Simulation summary

HfIr3Mg2 (Cmmm, no. 65) / r²SCAN / calculated density 14.28 g/cm³ / energy relative to the most stable decomposition products -5 meV per atom / atomisation energy per atom 5.94 eV/atom / N(EF) 0.26 per eV per atom
CaMg8S24Zn15 (P1, no. 1) / r²SCAN / calculated density 3.27 g/cm³ / energy relative to the most stable decomposition products 40 meV per atom / atomisation energy per atom 3.50 eV/atom
Si10TaV2W2 (C2, no. 5) / r²SCAN / calculated density 7.79 g/cm³ / energy relative to the most stable decomposition products 27 meV per atom / atomisation energy per atom 5.70 eV/atom / N(EF) 0.31 per eV per atom
CdZn2Se3 (Cc) / r2SCAN+rVV10 / calculated density 5.48 g/cm³ / energy relative to the most stable decomposition products 7 meV per atom / atomisation energy per atom 2.92 eV/atom
AlCuSe4Sn (I-4, no. 82) / r²SCAN / calculated density 4.95 g/cm³ / energy relative to the most stable decomposition products 4 meV per atom / atomisation energy per atom 3.59 eV/atom
Sb3Sc4Te (Cmmm, no. 65) / r2SCAN+rVV10 / calculated density 5.55 g/cm³ / energy relative to the most stable decomposition products 8 meV per atom / atomisation energy per atom 4.65 eV/atom / N(EF) 0.29 per eV per atom
NaLiW4O12 (Amm2) / r²SCAN / calculated density 7.17 g/cm³ / energy relative to the most stable decomposition products 14 meV per atom / atomisation energy per atom 6.14 eV/atom / N(EF) 0.15 per eV per atom
Ba2Hg5Sn3 (Ibam, no. 72) / r2SCAN+rVV10 / calculated density 9.46 g/cm³ / energy relative to the most stable decomposition products 8 meV per atom / atomisation energy per atom 2.33 eV/atom / N(EF) 0.30 per eV per atom
Ag4K3Te4 (I-43m, no. 217) / r2SCAN+rVV10 / calculated density 5.30 g/cm³ / energy relative to the most stable decomposition products 51 meV per atom / atomisation energy per atom 2.89 eV/atom / N(EF) 0.44 per eV per atom
Ga2P4Sr3 (C2/c, no. 15) / r2SCAN+rVV10 / calculated density 3.94 g/cm³ / energy relative to the most stable decomposition products -15 meV per atom / atomisation energy per atom 3.96 eV/atom [experiment: density = 3.931 g/cm³ (monoclinic, single crystal, 200 K, X-ray density)]
Hf4N5Na (I4/m, no. 87) / r²SCAN / calculated density 11.57 g/cm³ / energy relative to the most stable decomposition products 21 meV per atom / atomisation energy per atom 6.79 eV/atom / N(EF) 0.20 per eV per atom
IrPS (P2_13, no. 198) / r2SCAN+rVV10 / calculated density 9.38 g/cm³ / energy relative to the most stable decomposition products 14 meV per atom / atomisation energy per atom 5.62 eV/atom [experiment: IrPS (pyrite type): density = 9.4 g/cm³ (298 K, X-ray density)]
Cs2Pb2Te3 (I2_13, no. 199) / r2SCAN+rVV10 / calculated density 4.69 g/cm³ / energy relative to the most stable decomposition products 128 meV per atom / atomisation energy per atom 2.89 eV/atom
Ni2PdTe4 (Fd-3m) / GGA-PBEsol / calculated density 7.83 g/cm³ / energy relative to the most stable decomposition products 21 meV per atom / N(EF) 0.63 per eV per atom
Sr3Ga2O6 (R3c) / r²SCAN / calculated density 4.69 g/cm³ / energy relative to the most stable decomposition products 19 meV per atom / atomisation energy per atom 5.20 eV/atom
Ga7P8SbSe32 (I222, no. 23) / optB86b-vdW / calculated density 4.22 g/cm³